Simulation summary

At the LAK on r2SCAN geometries level, a Zn atom (bonded to 4 O; 3.81 Å from the defect) at an O vacancy holding one H (charge +1; as H on metal; the missing O was bonded to 3 In; nearest metals In at 1.9 Å, In at 2.3 Å, In at 2.6 Å, Zn at 3.3 Å and Zn at 3.3 Å) in amorphous InZnO_x (In/Zn = 1/1) (remark: such values missed their lab check; a learned potential made the glass; includes a lasting rearrangement of the glass) shows a ⁶⁷Zn C_Q of 35.7 MHz.
According to TASK on r2SCAN+rVV10 geometries, a ferroelectric Pca2_1 Hf0.5Zr0.5O2(001) film sandwiched between Ti-terminated TiN(111) electrodes under short-circuit conditions (8 cation planes thick, ordered alloy, rock-salt TiN strained to fit the film, abrupt single-domain model, polarization counted from cubic fluorite, with Pt in place of the metal of the electrode's first plane at its top interface) (remark: not checked against measurements; an electrode reconstructed) has a change in mean electron barrier of both interfaces on polarization reversal (P_up − P_down) of 0.47 eV.
According to RPBE, a lone Cu adatom on the Ag-alloyed Al(111) surface, with Ag in 25% of top-layer sites (remark: the same calculation in r2SCAN+rVV10 missed its lab check on metal adatoms; the added element's arrangement is assumed) has an adatom adsorption energy, E_ads = E(slab+atom) − E(slab) − E(atom) of -2.351 eV.
At the one-shot HSE06 on r2SCAN+rVV10 orbitals and geometries level, a cubic-derived (Fm-3m) HfO2 (100) film with 6 layers of metal ions and vacuum on both sides (2 H2O(ads) per side per cell, cell area 25 Å²) (remark: not checked against measurements) shows a parent-crystal ΔE vs. bulk monoclinic (P21/c) of 238.1 meV per cation.
At the rev-vdW-DF2 on r2SCAN+rVV10 geometries level, the reaction Se-Se + H2S → Se-SH + H-Se of one molecule with one Se-Se bond in amorphous GeSe2 (at one 2.34 Å bond picked for a low transition state, with the attacked Se bonded to 1 Se and 1 Ge, and the leaving Se to 1 Se and 1 Ge at an angle of 102° to the bond) (remark: barely checked against measurements; a learned potential made the glass; other bonds change too; probably about 0.2 eV too low, to judge by coupled cluster on molecules) shows a transition-state energy relative to the gas-phase molecule and pristine glass of 1.09 eV and an activation energy relative to the molecule's lowest-energy state next to the bond of 1.36 eV.
According to rev-vdW-DF2, the reaction CCCO* → C2* + CO* on Rh(100) has a carbon–carbon distance in the transition structure (bond being broken) of 2.01 angstrom, a ν‡ (magnitude of the imaginary frequency, fixed slab) of 348 cm^-1, a net atomic Bader charges summed over the adsorbate in the transition state of -0.66 e and a zero-point vibrational energy correction to the forward reaction barrier of -0.05 eV.
According to r2SCAN meta-GGA, S on P's site at the P core of the 30° Shockley partial in GaP (F-43m) (Burgers vector 1/6⟨112⟩, line along ⟨110⟩, glide plane (111), core structure: glide set, with its core atoms paired along the line, one defect per 15.4 Å of line) (remark: not checked against measurements; includes the potential of a charged line, which depends on the cell) has a charge transition level ε(+1/-1) at the dislocation core, relative to the bulk VBM of 0.33 eV.
According to r2SCAN meta-GGA, MgZnO2 (Pmc21) with Sb on 12.5% of the Mg sites (2.6×10²¹ cm⁻³) (ordered alloy, periodic array of neutral dopants, at the undoped r2SCAN lattice, site symmetry m, no spin-orbit coupling) (remark: not checked against measurements; the host is distorted throughout the cell; another form is close in energy, and other methods may prefer it) has a doping-induced shift of the lowest level of the split valence band edge (minority spin) of -0.237 eV, a share of the valence-band-edge spectral weight in its lowest-energy split component (minority spin) of 15 %, a minority-spin VB edge shift (doped − undoped), second-lowest split level of 0.024 eV and a 2nd-lowest E_v sublevel spectral weight (minority spin) of 63 %.
According to LAK on r2SCAN geometries, a Zn atom (bonded to 4 O; 3.70 Å from the defect) at an O vacancy (charge 0; the missing O was bonded to 2 In and 2 Zn; nearest metals In at 1.2 Å, Zn at 2.0 Å, In at 2.5 Å, Zn at 2.7 Å and Zn at 3.6 Å) in amorphous InZnO_x (In/Zn = 1/5) (remark: such values missed their lab check; a learned potential made the glass) has a ⁶⁷Zn C_Q of -23.1 MHz.
At the HSE06 on r2SCAN geometries level, an O atom (bonded to 2 Ga and 2 Zn; 2.64 Å from the defect) at an O vacancy holding one H (charge -1; as H on metal; the missing O was bonded to 1 In and 2 Ga; nearest metals In at 1.8 Å, Ga at 1.8 Å, Ga at 2.4 Å, Zn at 2.8 Å and In at 2.9 Å) in amorphous In-Ga-Zn oxide (In:Ga:Zn = 2:3:1) (remark: such values missed their lab check; a learned potential made the glass; metals trap two of the electrons, and in HSE06 such forms are almost never as stable as charge +1) shows a ¹⁷O quadrupole coupling C_Q (eQV_zz/h) of 2.38 MHz.
According to r2SCAN meta-GGA, antipolar orthorhombic (Pbca) ZrO2 with Al on 6.25% of the cation sites and Cl on 3.12% of the anion sites (stress-free, one quasi-random Zr30Al2O62Cl2 cell) (remark: not checked against measurements) has an energy relative to the polar o-phase (Pca2_1) of 14.8 meV per formula unit.
According to PBEsol on HSE06 geometries, the O_i-Ge_La associate in A-lanthanum sesquioxide (charge +2, spin 1/2, about C1 symmetry, nucleus: La with 8 O at 2.31 to 3.20 Å, 2.58 Å from the atom with the most spin) (remark: the isotropic part lacks core polarization) has a ¹³⁹La Fermi contact hyperfine coupling of -9.39 MHz and an anisotropic HF constant b of ¹³⁹La (defined by A∥ = a + 2b) of 2.11 MHz.